DFT results

HSE06 predicts that Au on Si's site in diamond cubic Si (Fd-3m) (charge 0, spin 1/2, about C1 symmetry, nucleus: Si with 3 Si at 2.30 to 2.39 Å and 1 Au at 2.41 Å, 3.82 Å from the atom with the most spin) (remark: not the lowest state that a search found; the ground state is unsure; rough, as it's sensitive to the k-mesh; the isotropic part lacks core polarization) has a ²⁹Si A-tensor principal component of least magnitude of 39.4 MHz, a ²⁹Si principal hyperfine coupling constant (intermediate in magnitude) of 41.2 MHz and a largest-magnitude principal value of the ²⁹Si hyperfine tensor of 68.9 MHz.
r2SCAN-D4/SMD//B3LYP-D4 gives the aqueous cleavage of the Si-N bond of Si(NH2)(OH)2-NH2 (a cluster model of silicon nitride) by OH⁻ (3 further explicit waters, etchant at 1 mol/L, associative path) (remark: this method missed its lab check) a relative Gibbs energy of intermediate 3 (adduct, 25 °C, separated reactants = 0) of -1.9 kJ/mol, a ΔG(TS4) vs. separated reactants (H transfer, 25 °C) of 9.2 kJ/mol, a Gibbs free energy of the fourth intermediate (adduct) relative to the separated reactants at 25 °C of 0.8 kJ/mol, a relative Gibbs energy of intermediate 5 (adduct, 25 °C, separated reactants = 0) of -2.1 kJ/mol and a G_rel of the product complex (25 °C, reference: infinitely separated reactants) of -56.2 kJ/mol.
RPBE//rev-vdW-DF2 predicts that the reaction H2* → 2 H* on Ru(0001) precovered with 2.0 tmm per nm² (1.02 nm² cell, tmm: trimethylenemethane) (remark: not checked against measurements) has a reaction energy at infinite separation of the adsorbed species of -0.73 eV.
transition-state theory on r2SCAN+rVV10 gives the reaction MoCl5 → MoCl4* + Cl* at a full inhibitor layer of 1,2-ethanedithiol (bound by ethanedithiol → C2H4* + 2 S* + H2; 2.0 per nm²) on clean W(110) surface (1.48 nm² cell, gas at 10 Pa) (remark: not checked against measurements; from a constrained structure, not a true saddle; the inhibitors move aside, over an unknown barrier; with estimated vibrations) a log10 k_r (reverse reaction, k_r in s⁻¹) at 400 °C of 4.5 and a decadic logarithm of the reaction probability per incident molecule at 400 °C of 0.0.
rev-vdW-DF2 predicts that CH3CH2C adsorbed on N-terminated ε-TaN(10-11) (remark: this method missed its lab check) has an E_f (vs. CH₄(g), H₂(g)) of 1.30 eV.
LAK on r2SCAN geometries predicts that an In atom (bonded to 5 O; 3.05 Å from the defect) at interstitial H (charge -1; as a hydroxyl; nearest metals Zn at 2.3 Å, Zn at 2.6 Å, In at 2.9 Å, In at 3.0 Å and In at 3.3 Å) in low-density amorphous structure of InGaZnO₄ at 5.24 grams per cubic centimetre (remark: such values missed their lab check, which had only other elements; a learned potential made the glass; metals trap two of the electrons, and in HSE06 such forms are almost never as stable as charge +1) has a ¹¹⁵In quadrupolar coupling constant C_Q of -223 MHz.
r2SCAN+rVV10 predicts that monoclinic HfO₂, space group P21/c, doped with gadolinium (6.25% of cation sites) and containing 1.56% compensating oxygen vacancies (clamped to the polar phase's (111) plane at 0% biaxial strain, in its own lowest orientation, one quasi-random Hf30Gd2O63 cell) (remark: the monoclinic phase is strongly distorted) has a crystallographic density of 9.839 g/cm^3 and an effective polar vibrational mode frequency of 267 cm⁻¹.
HSE06 gives Ru on Zr's site in monoclinic ZrO2 (P21/c) (net spin 2 μB at charge +2 and 3 μB at charge +1) (remark: the spin is unsure; a lower electronic state was found; such energies were too low in their lab check) a vertical emission energy for radiative electron capture at charge state +2 of 3.22 eV.
transition-state theory on r2SCAN-D4//PBE0-D3(BJ) gives the gas-phase reaction Hf(NEt2)4 → Hf(NHEt)(NEt2)3 + C2H4 (remark: not checked against measurements) a log10 k_uni (s⁻¹) in the high-pressure limit at 200 °C of -15.6, a log10 k_uni (s⁻¹) in the high-pressure limit at 300 °C of -10.6 and a log10 k_uni (s⁻¹) in the high-pressure limit at 400 °C of -7.1.
B2GP-PLYP-D3(BJ)//ωB97X-D3(BJ) gives gaseous RuI2(CO)2 (name: dicarbonyldiiodoruthenium) (remark: not checked against measurements; probably a little low, as the bonds to iodine come out too short) an EA_vert of 2.28 eV and a vertical detachment energy of the anion of 4.25 eV.
PBEsol gives wurtzite GaN with Zn on 6.25% of the cation sites and Mo on 2.08% of the cation sites (stress-free, one quasi-random Ga44Zn3MoN48 cell) (remark: not checked against measurements) a kt² of 1.4 %.
transition-state theory on rev-vdW-DF2//r2SCAN+rVV10 predicts that the reaction Si-H* + aniline → Si-NHPh* + H2 on β-phase Si₃N₄ (0001) facet with areal densities [Si-H] = 6.0 nm⁻² and [NH] = 6.0 nm⁻² (1.50 nm² cell, gas at 10 Pa) (remark: this method missed its lab check on sticking probabilities) has a log10 of the site-normalised net rate (s⁻¹) at 150 °C, parallel reactions not considered of -20.1, a log10 of the site-normalised net rate (s⁻¹) at 250 °C, parallel reactions not considered of -16.3, a log10 of the site-normalised net rate (s⁻¹) at 350 °C, parallel reactions not considered of -13.8 and a log10 of the site-normalised net rate (s⁻¹) at 450 °C, parallel reactions not considered of -11.9.
B2GP-PLYP-D3(BJ)//ωB97X-D3(BJ) gives dissociative electron attachment to gas-phase RhH(PF₃)₃ forming PF₃⁻ and RhH(PF₃)₂ (remark: not checked against measurements) a thermodynamic threshold energy at 0 K of 2.22 eV.
r2SCAN+rVV10 predicts that a surface Ni atom (bonded to 4 Si, and to C of the adsorbate; level with the adsorbate-free surface's top heavy atom) beside reacted CF2 (split into CF (on Ni and Si) and F (on Si)) on bare NiSi(010), in the setting Pnma, whose b is the shortest axis (coverage 0.89 per nm²) (remark: the thin slab distorts; the surface is metastable, as it has a lower form; other products may be lower) has a minimum bond distance r_min(Ni–Si) of 2.25 angstrom, a longest Ni-Si bond distance of 2.29 angstrom and a nickel–carbon bond distance to the adsorbate of 2.12 angstrom.
r²SCAN predicts that bcc Mo Σ3 (112)[1-10] symmetric tilt grain boundary containing P solute (most stable site, one solute atom per 0.73 nm²) has a minimum P-Mo distance from the solute of 2.58 angstrom, a Bader partial charge of the P impurity atom of -1.05 e and a Voronoi cell volume of the P solute of 15.3 Å3.
ωB97M-V//ωB97X-D3(BJ) predicts that the gas-phase dissociative electron attachment e⁻ + Mo(CO)5(CNMe) → Mo(CO)4(CNMe)⁻ + CO (CNMe: methyl isocyanide) (remark: not checked against measurements) has a thermodynamic threshold energy at 0 K of 0.30 eV.
HSE06 on r2SCAN geometries gives an O atom (neighbours Zn at 1.98 Å (which has 4 O), In at 2.18 Å (5 O), In at 2.23 Å (6 O), In at 2.29 Å (5 O); 2.73 Å from the defect) at an O vacancy holding one H (charge 0; as H on metal; the missing O was bonded to 2 In, 1 Ga and 1 Zn; nearest metals In at 2.0 Å, In at 2.0 Å, In at 2.6 Å, In at 3.3 Å and Ga at 3.5 Å) in a-In–Ga–Zn–O with cation ratio In:Ga:Zn = 5:1:3 (remark: a learned potential made the glass; the structure isn't a minimum in HSE06; it may ionize in a larger cell; this form is never the stable one in HSE06) a local s spin magnetization inside the PAW sphere of 0.013 electrons and an α minus β p-electron population in the atom's PAW sphere of 0.050 electrons.
HSE06 predicts that missing O atom with 2 H atoms added, near the boundary of amorphous Al₂O₃ on amorphous InGaZnO₄ (0.7 Å into the amorphous InGaZnO4 from interface 2) (remark: one site in one model) has a net magnetic moment (spin only) in charge state +1 of 1 Bohr magnetons and a maximum on-site spin moment from Hirshfeld partitioning, on H, charge state +1 of 0.16 Bohr magnetons.
r²SCAN predicts that InAs (F-43m) with Si on 6.25% of the In sites (1.1×10²¹ cm⁻³) (periodic array of neutral dopants, at the undoped r2SCAN+rVV10 lattice, no spin-orbit coupling) (remark: the same calculation in HSE06 missed its lab check; the sampled k-points may miss some valleys) has an E_F − E_V of 1.451 eV, a shift of the absorption edge to higher energy of 1.442 eV, an optical effective mass of electrons m*_opt of 0.266 m₀ and a Drude plasma frequency of 2.40 eV.
DD-r2SCAN predicts that a chromium atom occupying a silicon lattice site (Cr_Si) in low quartz (SiO₂) (in its lowest form at each charge) (remark: not checked against measurements) has a V_rel (q = +1, E_F = VBM) of -1.6 Å3 and a relaxation volume for q = +1, E_F at the CBM of 19.1 Å3.
LAK on r2SCAN geometries predicts that a Ga atom (neighbours O at 1.85, 1.87, 1.87 and 1.91 Å; H at 2.02 Å; nearest metal Ga at 3.07 Å; 2.02 Å from the defect) at interstitial H (charge 0; as H on metal; nearest metals Ga at 2.0 Å, Ga at 2.4 Å, Ga at 2.9 Å, Ga at 3.0 Å and Ga at 3.0 Å) in amorphous gallium-zinc oxide (5:1 Ga:Zn) (remark: a learned potential made the glass; the isotropic part lacks core polarization; this form is never the stable one in HSE06) has an isotropic average Tr(A)/3 of the ⁶⁹Ga hyperfine tensor of -72.4 MHz, a principal hyperfine parameter A_ii(⁶⁹Ga), smallest by absolute value of -46.0 MHz, a principal ⁶⁹Ga hyperfine coupling constant of intermediate magnitude of -84.7 MHz and a ⁶⁹Ga hyperfine principal value (largest in magnitude) of -86.6 MHz.
r2SCAN on r2SCAN+rVV10 geometries gives a vacancy of O at the 180° domain wall on (100) in polar orthorhombic (Pca21) HfO2 (with the tetragonal pattern reversed and the polar layers in register, charge +2, defect at (0.25, 0.25, 0.25) of the non-polar parent's cell, 4-fold O site, one defect per 51 Å² of wall, wall moving with oxygen crossing the cation plane) (remark: not checked against measurements; the wall slides freely from some places; uncorrected for its images' field, which can attract the wall) an overall DW propagation barrier across the defect site (easier direction) of 0.508 eV and an E_a for domain-wall motion past the defect (overall, hard direction) of 0.514 eV.
harmonic transition-state theory on rev-vdW-DF2 gives the reaction RhCl(PF3)2* → Rh(PF3)2* + Cl* on Rh(111) precovered with 5.1 H per nm² (1.57 nm² cell) (remark: this method missed its lab check on clean surfaces' barriers; may be too fast, as any rise to the separated fragments isn't counted) a log10 of the reactive uptake coefficient at 300 °C, excluding site blocking by the layer of 0.0.
DD-r2SCAN gives Se on N's site in wurtzite AlN (P63mc) (in its lowest form at each charge) (remark: not checked against measurements) a V_rel (q = +1, E_F = VBM) of 15.5 Å3, a relaxation volume for q = +1, E_F at the CBM of 22.5 Å3, a strain derivative of the defect formation energy, dE_f/dε, for biaxial tension in the (001) plane, q = +1, E_F at the VBM of -228 meV/% and a ∂E_form/∂ε for [100] uniaxial loading with free lateral relaxation, tensile strain positive, charge +1, Fermi energy at the VBM of -81 meV/%.
PBEsol (partly with r2SCAN force constants) + T-matrix and Boltzmann transport predicts that Sc on C's site in 4H-SiC (P63mc) (4H polytype, hexagonal (h) C site, charge +1, Sc relaxed off the site, like an interstitial beside a vacancy, no free-carrier scattering, 1e20 defects/cm³, 300 K, relaxation-time approximation) (remark: the same calculation in r2SCAN missed its lab check on dopants that give free carriers; the defect's scattering is probably a little low; from a small supercell, whose images affect the defect strongly) has a ν at 50% cumulative κ_L of 2.4 THz and a cutoff phonon mean free path for 50% accumulation of κ_lat of 1700 nm.
transition-state theory on r2SCAN+rVV10 gives the reaction B-C + HF → B-F + H-C of one molecule with one B-C bond in amorphous SiBCN with 8% H (modelled as Si28B24N54C8H10) (at one 1.59 Å bond picked for a low transition state, with the attacked B bonded to 2 N and 1 C, and the leaving C to 3 B and 1 Si at angles of 99°, 116° and 126° to the bond) (remark: not checked against measurements; the glass is a bond-switching model; this glass's gap and easiest reactions may be those of defects; may be several orders of magnitude too high; no tunnelling or back reaction) a log10 of the first-order rate constant in s⁻¹ at 25 °C for a molecule adjacent to the bond of -0.7 and a log₁₀ of the pseudo-first-order rate constant per bond in s⁻¹, in equilibrium with gas at 1 bar and 25 °C of -0.7.
LAK on r2SCAN geometries gives a Ga atom (with a share of the trapped electrons; neighbours O at 1.85, 1.90 and 1.94 Å; nearest metal Ga at 2.54 Å; 1.61 Å from the defect) at an O vacancy (charge 0; the missing O was bonded to 1 In and 2 Ga; nearest metals Ga at 1.6 Å, Ga at 1.6 Å, In at 2.7 Å, Ga at 3.2 Å and Zn at 3.3 Å) in amorphous In-Ga-Zn oxide (In:Ga:Zn = 2:1:2) (remark: such values missed their lab check; a learned potential made the glass) a nuclear quadrupole coupling constant C_Q of ⁷¹Ga of -21.7 MHz and a quadrupolar asymmetry of 0.61.
r2SCAN + harmonic transition-state theory predicts that O-vacancy defect near the interface of an amorphous HfO₂ film on amorphous In₃GaZn₂O₈ (2.9 Å into the amorphous In3GaZn2O8 from interface 1, total charge +1, reaction: H in the O vacancy → the vacancy + H on a nearby anion) (remark: one path at one site in one model; the products have a lower arrangement; only H's modes are counted; no tunnelling; not checked against measurements) has a H/D KIE for the reverse step at 125 °C of 4.7 and a H/D KIE for the reverse step at 400 °C of 2.6.
r²SCAN predicts that a pair made of a carbon atom occupying a boron lattice site and a carbon atom occupying a nitrogen lattice site (C_B–C_N) in h-BN (No. 194) (at the measured lattice, charge +1, C2v symmetry, atom: the defect's C nearest to N, with 2 N and 1 C as neighbours) has an Einstein frequency along the stiffest axis (all other atoms fixed) of 1174 cm⁻¹, an Einstein wavenumber along the intermediate principal axis (all other atoms fixed) of 1159 cm⁻¹ and a ν̃_E (softest axis, all other atoms fixed) of 633 cm⁻¹.
RPBE//rev-vdW-DF2 gives *CH₃NC(CH₃)NC → *CH₂NC(CH₃)NC + *H on the Co/Si-terminated CoSi(100) facet (remark: not checked against measurements) a reaction energy at infinite separation of the adsorbed species of 0.33 eV.
LC-ωPBE-D3(BJ)/SMD//B3LYP-D4 with no outer waters gives the reaction [Ru(H₂O)₆]³⁺ + C₃H₃NS ⇌ [Ru(C₃H₃NS)(H₂O)₅]³⁺ + H₂O in aqueous solution (ligand, in any protonation state: thiazole) (remark: the same calculation in ωB97M-V/SMD missed its lab check; the method's mean absolute error on like measurements is 8.8 log units) a log10 K_assoc at T = 25 °C of 8.5.
r²SCAN gives In-substituted wurtzite Al₀.₇₅Sc₀.₂₅N (16.7% cation-site substitution) (stress-free, one quasi-random Al28Sc12In8N48 cell, single domain) (remark: not checked against measurements) a C11 of 298 GPa, a C12 of 136 GPa, a C13 of 121 GPa, a C33 of 247 GPa and a C44 of 89 GPa.